Si(110), with one H on each top Si atom, reaction Si-H* + GeCl4 → Si-Cl* + GeHCl3, 1.25 nm² cell by ωB97M-V//r2SCAN+rVV10 (remark: r2SCAN+rVV10 missed its lab check on barriers) → ETS − EIS, with the adsorbed state as initial state (IS) 2.00 eV, transition-state energy relative to the separated reactants 1.62 eV
bare Pt(111), reaction [C5H4N]* + Hf(NMe2)4 → NMe2* + [C5H4N]Hf(NMe2)3* (Hf(NMe2)4 = tetrakis(dimethylamido)hafnium) at a full inhibitor layer of pyridine (bound by pyridine → C5H4N* + ½ H2; 4.2 per nm²), 1.67 nm² cell by r2SCAN+rVV10 (remark: not checked against measurements; from a constrained structure, not a true saddle) → transition-state energy relative to the separated reactants 2.43 eV, ETS − EIS, with the adsorbed state as initial state (IS) 3.14 eV
bare W(110), reaction SiH3(NiPr2) → SiH3* + NiPr2* (SiH3(NiPr2) = (diisopropylamino)silane) at a full inhibitor layer of butanethiol (bound by BuSH → C4H9S* + ½ H2; 6.1 per nm²), 1.48 nm² cell by r2SCAN+rVV10 (remark: not checked against measurements; from a constrained structure, not a true saddle; the inhibitors move aside, over an unknown barrier) → transition-state energy relative to the separated reactants 6.45 eV, ETS − EIS, with the adsorbed state as initial state (IS) 6.82 eV, inhibitor-induced shift in transition-state energy (inhibited minus uninhibited surface, each at its best site) 9.59 eV
pristine TiN(100), reaction Mo(CO)6 → Mo(CO)5* + CO* at a full inhibitor layer of butanal (bound by butanal → C4H7O* + ½ H2; 5.6 per nm²), 10 Pa gas pressure, 1.78 nm² cell by transition-state theory on optB88-vdW//r2SCAN+rVV10 (remark: not checked against measurements; from a constrained structure, not a true saddle; with estimated vibrations) → base-10 logarithm of the unimolecular rate constant from the adsorbed state in s⁻¹ at 250 °C -8.9
amorphous MoO3 with 4.1 OH per nm² (a model of molybdenum's native oxide), carrying the product of O-H* + MoO2(acac)2 → O-MoO2(acac)* + Hacac, reaction MoO2(acac)* + H2 → MoHO2* + Hacac, 10 Pa gas pressure, 1.46 nm² cell by transition-state theory on r2SCAN+rVV10 (remark: not checked against measurements; from a constrained structure, not a true saddle; one patch of a glass that a learned potential made; the precursor's own reaction is doubtful; with estimated vibrations) → Arrhenius activation energy for reaction from the adsorbed state (250 °C) 1.44 eV, log10(ν / s⁻¹) of the reaction out of the adsorbed state at 250 °C 11.3, base-10 logarithm of the unimolecular rate constant from the adsorbed state in s⁻¹ at 250 °C -2.7, log10 of the fraction of impinging molecules that react at 250 °C -18.0
bare copper(111), bis(cyclopentadienyl)dimethylhafnium adsorbed on a full inhibitor layer of acetic acid (bound by AcOH → C2H3O2* + ½ H2; 6.7 per nm²), simulation cell cross-section 1.48 nm² by transition-state theory on optB88-vdW//r2SCAN+rVV10 (remark: not checked against measurements; with estimated vibrations) → lg(k_des/s⁻¹), molecular desorption, T = 150 °C 12.1
a-SiO2 with a surface OH coverage of 4.1 per nm², reaction O-[C3H9Si]* + Ni(dmap)2 → O-Ni(dmap)* + [C3H9Si]dmap (Ni(dmap)2 = bis(1-dimethylamino-2-propoxo)nickel) at a full inhibitor layer of (dimethylamino)trimethylsilane (bound by SiMe3(NMe2) + H* → SiC3H9* + C2H7N; 2.8 per nm²), less one molecule per cell,, 10 Pa gas pressure, 1.45 nm² cell by transition-state theory on optB88-vdW//r2SCAN+rVV10 (remark: not checked against measurements; one patch of a glass that a learned potential made; the slab has a lower form; with estimated vibrations) → base-10 logarithm of the unimolecular rate constant from the adsorbed state in s⁻¹ at 250 °C -18.0
Co native oxide surface model: wurtzite CoO(0001), 5.7 OH/nm², all bridging, reaction [C4H9S]* + Ru(tmm)(CO)3 → [C4H9S]Ru(tmm)(CO)2* + CO (Ru(tmm)(CO)3 = tricarbonyl(trimethylenemethane)ruthenium) at a full inhibitor layer of butanethiol (bound by BuSH + OH* → C4H9S* + H2O; 5.7 per nm²), less one molecule per cell,, 10 Pa gas pressure, 1.40 nm² cell by transition-state theory on r2SCAN+rVV10 (remark: not checked against measurements; from a constrained structure, not a true saddle; the final products' energy is unknown; with estimated vibrations) → log₁₀ of the net reaction rate per surface site (s⁻¹) at 150 °C, side reactions ignored -45.5, log₁₀ of the net reaction rate per surface site (s⁻¹) at 250 °C, side reactions ignored -36.9, log₁₀ of the net reaction rate per surface site (s⁻¹) at 350 °C, side reactions ignored -31.1
a-Si3N4 with an areal density of 4.3 per nm² for NH2 and 4.3 per nm² for NH, reaction Si(NCO)4 → SiC4N4O4* (in which the surface's Si-N bond parts), 10 Pa gas pressure, 1.16 nm² cell by transition-state theory on HSE06-D3(BJ)//r2SCAN+rVV10 (remark: r2SCAN+rVV10 missed its lab check on sticking probabilities; its edge-sharing tetrahedra may be unusually reactive; one patch of a glass that a learned potential made; the adsorbed and transition states count from slightly different forms of the surface; the reference surface relaxed to a lower form; the slab has a lower form; the surface rearranged as it relaxed; with estimated vibrations) → base-10 logarithm of the unimolecular rate constant from the adsorbed state in s⁻¹ at 250 °C 4.2
bare Ru(0001) versus 4H-SiC(0001), with one OH on each top Si atom, initial uptake of bis(cyclopentadienyl)ruthenium with no inhibitor, p_precursor = 10 Pa by transition-state theory on rev-vdW-DF2//r2SCAN+rVV10 (no better than guessing on published processes) (remark: this method missed its lab check on sticking probabilities; first steps on ideal surfaces, not a film's selectivity; this approach missed its lab check on selectivity; uptake on Ru(0001) may be too high; uptake on hydroxylated SiC may be too low) → base-10 logarithm of the Ru(0001)-to-hydroxylated-SiC uptake rate ratio at 150 °C 34.2, base-10 logarithm of the Ru(0001)-to-hydroxylated-SiC uptake rate ratio at 250 °C 28.4, base-10 logarithm of the Ru(0001)-to-hydroxylated-SiC uptake rate ratio at 350 °C 24.4
Ru(0001), with a quarter layer of O in hcp hollows (2×2), reaction Hf(MeCp)2Me(OMe) → Hf(MeCp)2Me* + OMe* (Hf(MeCp)2Me(OMe) = methoxo(methyl)bis(methylcyclopentadienyl)hafnium), 1.01 nm² cell, gas at 10 Pa by transition-state theory on optB88-vdW//r2SCAN+rVV10 (remark: r2SCAN+rVV10 missed its lab check on sticking probabilities; a lower path may exist; crowded by its periodic images; the product can fall back, so it assumes a further step that takes 1 s; with estimated vibrations) → log₁₀ of the net reaction rate per surface site (s⁻¹) at 150 °C, side reactions ignored 3.6, log₁₀ of the net reaction rate per surface site (s⁻¹) at 250 °C, side reactions ignored 0.3, log₁₀ of the net reaction rate per surface site (s⁻¹) at 350 °C, side reactions ignored -2.2, log₁₀ of the net reaction rate per surface site (s⁻¹) at 450 °C, side reactions ignored -4.1
2×1 reconstruction of the Si0.5Ge0.5 (100) surface terminated with one hydrogen per dimerized atom, reaction Ge-H* + MoO2Cl2 → Ge-MoO2Cl* + HCl, simulation cell cross-section 1.22 nm² by HSE06-D3(BJ)//r2SCAN+rVV10 (remark: not checked against measurements; one random arrangement of the alloy) → reaction energy before product desorption, relative to the separated reactants -0.21 eV, reaction energy to the fully separated products, referenced to the separated reactants 0.11 eV, desorption energy of the gaseous by-product 0.33 eV
bare cubic TaN(100), distorted, reaction HfCl4 → HfCl3* + Cl* at a full inhibitor layer of 3-hexyne (bound by hexyne → C6H9* + ½ H2; 3.2 per nm²), simulation cell cross-section 1.54 nm² by r2SCAN+rVV10 (remark: not checked against measurements; the ideal slab's distortion is peculiar to this cell; the inhibitors move aside, over an unknown barrier) → reaction energy before product desorption, relative to the separated reactants 0.29 eV
bare Cu(111) versus methylated amorphous SiO2 (a model of SiOCH), with 2.8 Si-CH3 and 1.4 OH per nm², initial uptake of triisobutylaluminium with no inhibitor, p_precursor = 10 Pa by transition-state theory on rev-vdW-DF2//r2SCAN+rVV10 (no better than guessing on published processes) (remark: this method missed its lab check on sticking probabilities; first steps on ideal surfaces, not a film's selectivity; one patch of a glass that a learned potential made; the limits are for a further step that takes 1 s or no time; the slab may have a lower form; this approach missed its lab check on selectivity; uptake on Cu(111) may be too high) → lower limit of log10 of the uptake-rate ratio Cu(111)/SiOCH at 350 °C -1.1, upper limit of the common logarithm of the uptake rate on Cu(111) divided by that on SiOCH, 350 °C 0.2
hydroxyl-covered wurtzite ZnO(0001) (bridging OH coverage 5.6 nm⁻²), MoF6 adsorbed, 10 Pa gas pressure, 1.08 nm² cell by transition-state theory on r2SCAN+rVV10 (remark: not checked against measurements; includes a rearrangement of the surface; the polar slab has an unscreened field) → log10 of the equilibrium site occupancy (fraction of sites) by the intact molecule at 250 °C, neglecting reactions 0.0
a-HfO2 with a surface OH coverage of 6.7 per nm², reaction O-H* + HfCpCl3 → O-Hf(C5H5)Cl2* + HCl (HfCpCl3 = trichloro(cyclopentadienyl)hafnium) at a full inhibitor layer of acetylacetone (enol) (bound by Hacac + OH* → C5H7O2* + H2O; 3.3 per nm²), 10 Pa gas pressure, 1.19 nm² cell by transition-state theory on ωB97M-V//r2SCAN+rVV10 (remark: not checked against measurements; a surface atom is drawn up, over an unknown barrier; an unconfirmed saddle; one patch of a glass that a learned potential made; with estimated vibrations) → log₁₀ of the net reaction rate per surface site (s⁻¹) at 150 °C, side reactions ignored -23.3, log₁₀ of the net reaction rate per surface site (s⁻¹) at 250 °C, side reactions ignored -19.4, log₁₀ of the net reaction rate per surface site (s⁻¹) at 350 °C, side reactions ignored -16.7
bare cobalt(0001), reaction Hf(NEtMe)4 → Hf(NEtMe)3* + NEtMe* (Hf(NEtMe)4 = tetrakis(ethylmethylamido)hafnium), 10 Pa gas pressure, 1.47 nm² cell by transition-state theory on r2SCAN+rVV10 (remark: this method missed its lab check on sticking probabilities; crowded by its periodic images; from a constrained structure, not a true saddle; with estimated vibrations) → log₁₀ of the net reaction rate per surface site (s⁻¹) at 150 °C, side reactions ignored 4.1, log₁₀ of the net reaction rate per surface site (s⁻¹) at 250 °C, side reactions ignored 4.1, log₁₀ of the net reaction rate per surface site (s⁻¹) at 350 °C, side reactions ignored 4.0, log₁₀ of the net reaction rate per surface site (s⁻¹) at 450 °C, side reactions ignored 3.6
bare molybdenum(110), reaction MoCl5 → MoCl4* + Cl* at a full inhibitor layer of pinacolborane (bound by HBpin → BC6H12O2* + ½ H2; 2.6 per nm²), less one molecule per cell,, 10 Pa gas pressure, 1.54 nm² cell by transition-state theory on r2SCAN+rVV10 (remark: not checked against measurements; an upper limit; other bonds change too; with estimated vibrations) → log₁₀ of the net reaction rate per surface site (s⁻¹) at 250 °C, side reactions ignored 4.1, log₁₀ of the net reaction rate per surface site (s⁻¹) at 400 °C, side reactions ignored 4.1, log₁₀ of the net reaction rate per surface site (s⁻¹) at 550 °C, side reactions ignored 4.0
a-Al2O3 with a surface OH coverage of 7.2 per nm², reaction C5H7O2* + H2O → Hacac + OH* at a full inhibitor layer of acetylacetone (enol) (bound by Hacac + OH* → C5H7O2* + H2O; 3.6 per nm²), simulation cell cross-section 1.11 nm² by HSE06-D3(BJ)//r2SCAN+rVV10 (remark: r2SCAN+rVV10 missed its lab check on layers' densities and losses; one patch of a glass that a learned potential made; the gaseous product is hardly bound there; the slab has a lower form) → reaction energy before product desorption, relative to the separated reactants 0.52 eV
bare Rh(111), tetrakis(dimethylamido)hafnium adsorbed on a full inhibitor layer of (dimethylamino)trimethylsilane (bound by SiMe3(NMe2) → SiC5H14N* + ½ H2; 2.0 per nm²), less one molecule per cell,, 0.99 nm² cell, gas at 10 Pa by transition-state theory on optB88-vdW//r2SCAN+rVV10 (remark: not checked against measurements; its electronic state is in doubt; r2SCAN+rVV10's magnetism here may be an artefact; with estimated vibrations) → log10 of the equilibrium site occupancy (fraction of sites) by the intact molecule at 250 °C, neglecting reactions -3.2
4H-SiC(0001) with 1 ML of OH (one atop each surface Si), reaction O-H* + Mo(PhEt)2 → O-Mo(PhEt)(PhEt·H)* (Mo(PhEt)2 = bis(ethylbenzene)molybdenum), 10 Pa gas pressure, 0.98 nm² cell by transition-state theory on HSE06-D3(BJ)//r2SCAN+rVV10 (remark: r2SCAN+rVV10 missed its lab check on sticking probabilities; a lower path may exist; an electron probably moves on adsorption; crowded by its periodic images; on the hexagonally stacked one of this polytype's two terraces; the path runs on past a lower product; the product can fall back, so it assumes a further step that takes 1 s; with estimated vibrations) → log₁₀ of the net reaction rate per surface site (s⁻¹) at 150 °C, side reactions ignored -30.7, log₁₀ of the net reaction rate per surface site (s⁻¹) at 250 °C, side reactions ignored -27.5, log₁₀ of the net reaction rate per surface site (s⁻¹) at 350 °C, side reactions ignored -25.3, log₁₀ of the net reaction rate per surface site (s⁻¹) at 450 °C, side reactions ignored -23.7